- reaction RhCp(CO)2* → Rh(CO)2* + (Cp)* on Rh(111) precovered with 3.8 NH per nm², 1.57 nm² of surface per periodic cell: rev-vdW-DF2 (remark: this method missed its lab check on clean surfaces' barriers; DFT didn't follow the whole path; the clean surface's value is doubtful; it binds differently on the clean surface) transition-state energy relative to that on the clean surface, both referenced to the gas phase 0.34 eV
- gas-phase ion-pair formation e⁻ + RuCpMe(CO)2 → RuCp(CO)2⁺ + CH3⁻ + e⁻: r2SCAN-D4//ωB97X-D3(BJ) (remark: not checked against measurements) thermochemical threshold E_th(0 K) 9.35 eV
- monoclinic HfO2, Ni on the Hf site (Ni(Hf)), N↑ − N↓ equivalent to 2 μB at q = 0 and 1 μB at q = -1: DFT-HSE06 (remark: the spin is unsure; such values missed their lab check) accepting-mode phonon energy ħΩ for charge state 0, along the 0/-1 configuration coordinate 26 meV, lattice relaxation energy in charge state -1, starting from the relaxed structure of charge state 0 1.32 eV, Huang–Rhys factor in charge state -1, starting from the geometry of charge state 0 39, accepting-mode phonon energy ħΩ for charge state -1, along the 0/-1 configuration coordinate 29 meV, emission FWHM at 0 K for electron capture in charge state 0 0.52 eV
- amorphous oxide of In and Zn in the atomic ratio 1:5, Zn atom (bonded to 4 O; 3.61 Å from the defect) at an O vacancy (charge +2; the missing O was bonded to 2 In and 2 Zn; nearest metals In at 1.8 Å, Zn at 2.2 Å, Zn at 2.5 Å, In at 2.9 Å and Zn at 3.2 Å): DFT-r2SCAN (remark: such values missed their lab check; a learned potential made the glass) ⁶⁷Zn quadrupolar coupling constant C_Q -12.6 MHz, asymmetry parameter η of the electric field gradient tensor 0.78
- gas-phase dissociative electron attachment e⁻ + Hmmp → (CH3)2COH + CH2OMe⁻ (rearranged), parent molecule: 1-methoxy-2-methyl-2-propanol: B2GP-PLYP-D3(BJ)//ωB97X-D3(BJ) (remark: not checked against measurements) thermochemical threshold E_th(0 K) 1.67 eV
- monoclinic Ga2O3, N-C pair (N(O)–C(O)), charge 0, spin 1/2, on the O site with 3 Ga at a mean 1.87 Å and the O site with 3 Ga at a mean 1.87 Å, about Cs symmetry, nucleus: Ga with 5 O at 1.95 to 2.21 Å and 1 C at 2.01 Å, 2.01 Å from the atom with the most spin: PBEsol on HSE06 geometries (remark: this charge is never the stable one; the isotropic part lacks core polarization) isotropic hyperfine parameter a(⁶⁹Ga) -115 MHz, ⁶⁹Ga anisotropic hyperfine parameter b (A∥ = a + 2b) 1.40 MHz
- cubic Cu [Fm-3m], W_Cu + H_i defect complex, supercell of 108 sites, pair distance 1.88 Å, 4 shared host neighbours, H with 5 neighbouring Cu: DFT-r2SCAN relaxation volume difference ΔΩ_rel (pair minus sum of isolated defects) 0.4 Å³, largest shift in position of any host atom 0.09 Å, W Bader charge 0.58 e, minimum W-Cu distance 2.55 Å, distance of the tungsten atom from its nominal lattice position 0.05 Å, H Bader charge -0.34 e
- the aqueous cleavage of the Si-H bond of Si(GeH3)F2-H (a cluster model of SiGe) by F⁻, 3 further explicit waters, etchant at 1 mol/L, an alternative to the lowest path found, associative path: ωB97M-V/C-PCM//B3LYP-D4 (remark: this method missed its lab check; rough, as a constrained structure stands in for a saddle) Δ‡G at 25 °C (greatest increase from the reactants or any preceding local minimum) 89.3 kJ mol⁻¹